compound, space group, case, theory, remark, result, lab value
SnSi3O6, R3, -, rev-vdW-DF2, without LO-TO splitting, top zone-centre optical mode 665 cm-1, -
K2ZrTaN6, P4/mmm, "33% unlike-species pairs, P4/mmm ordering", r2SCAN, -, electronic DOS in a window of about ±0.4 eV centered on the Fermi energy 0.993 states/eV per atom; ΔE relative to the Fm-3m configuration 23.13 meV atom⁻¹, -
Co3Ni, I4/mmm, P = 2 GPa, PBEsol, -, magnetic moment per atom 1.41 μB/atom, -
InAl5As4P2, P3m1, -, PBEsol, -, mean atomic volume 22.9 Å³/atom, -
W2MoCo3, Pmm2, P = 1.5 GPa, HSE06, -, mean atomic volume 12.8 Å³/atom, -
LuGa3, Pm-3m, -, HSE06, -, electronic DOS in a window of about ±0.4 eV centered on the Fermi energy 0.364 states/eV per atom, -
Sn2Si4C5Ge, Pmm2, -, r2SCAN+SOC, -, electronic DOS in a window of about ±0.4 eV centered on the Fermi energy 0.056 states/eV per atom, -
MgZr2ScRu2, I4/mmm, -, r2SCAN, -, ΔEf -0.48 eV atom⁻¹, -
CoAlY, Pnma, -, r2SCAN, -, mean atomic volume 17.8 Å³/atom, -
Pd7Ge, Fm-3m, -, AM05, -, polycrystalline Poisson's ratio ν (Hill average) 0.377; longitudinal sound speed in the polycrystalline material 4.872 km s⁻¹; S-wave velocity of the polycrystalline material 2.162 km s⁻¹; Debye characteristic temperature from elastic data 298.3 K, -
aluminum sulfide (Al2S3), I41md, same cell size and shape as Al2Se3, GW (G₀W₀@r2SCAN), -, calculated bandgap energy 5.04 eV, unstrained Al2S3 (P61): band gap 4.1 eV
WMn2GaB4, Pmmm, -, LDA, -, electronic DOS in a window of about ±0.2 eV centered on the Fermi energy 0.490 states/eV per atom; near-EF spin polarization 22.15 %; maximum site-projected spin moment 0.895 μ_B; E_MAE (easy axis > 0) 0.010 meV atom⁻¹; magnetocrystalline anisotropy energy density (positive for an easy axis) 0.176 MJ/m³; orbital contribution to the magnetic moment of the most magnetic element 0.002 μ_B, -